Formula  Space group  Case  Functional  Remark  Result
VMo2S5Se  P3m1  -  r2SCAN+D3(BJ)  without LO-TO splitting  highest-frequency Γ mode without LO–TO splitting 469 1/cm
CuZn3O4  No. 221  -  HSE06+D3(BJ)  -  calculated bandgap 0.00 eV
SnZnNa2Se3S  No. 8  -  r²SCAN  doubtful  mean high-frequency relative permittivity 4.799; long-wavelength refractive index n_∞ averaged over polarisation directions 2.191
ZnPt3V2  No. 123  -1.5% uniaxial strain along [001]  r²SCAN  without LO-TO splitting  highest-frequency Γ mode without LO–TO splitting 309 1/cm
AuAgNi8  No. 10  -  HSEsol  doubtful: the cell isn't fully relaxed  density of states within about 0.4 eV of the Fermi energy 0.340 states/eV per atom; spin polarization P close to the Fermi level -40.76 %; largest single-site spin moment (m_max) 0.968 μ_B; Ni4Ag–Ni4Au mixing energy (R-3m endmembers as reference) -10.28 meV per atom
In3ZrHf2Mg6  No. 12  -  MACE-MPA-0 (machine-learned potential)  -  mean atomic volume 21.5 A^3/atom
Zn3HgSeTe3  No. 38  -  MACE-MPA-0 (machine-learned potential)  -  G_VRH 18.18 GPa; polycrystalline Young's modulus (Hill) 47.84 GPa; Voigt-Reuss-Hill Poisson ratio ν_VRH 0.315; v_L (polycrystal) 3.368 km s⁻¹; speed of sound (shear waves, polycrystal) 1.749 km s⁻¹; Debye temperature from elastic wave velocities 187.6 K
ScYLi2SeS3  No. 6  -  r²SCAN  -  lattice parameter a 6.610 Å; b-axis length 3.838 Å; c 6.677 Å; mass density 3.375 g/cm3; mean nearest-neighbour (NN) spacing 2.644 Å; conventional-cell β 110.3 deg
In2AsPSe8  No. 1  -  vdW-DF-cx  doubtful: the gap is so narrow that the bands may be inverted  electron effective mass 0.44 m_e
ZnBi2TiO6  R3  -  revPBE0  -  calculated direct band gap 4.918 eV
Sr2PtCu  R3m  on the lattice of Sr2NiCu  MACE-MPA-0 (machine-learned potential)  -  lowest zone-centre optic mode frequency (negative when imaginary) 76.01 1/cm
AlIn4As2Sb3  No. 8  -  LDA  -  formation energy -0.16 eV atom⁻¹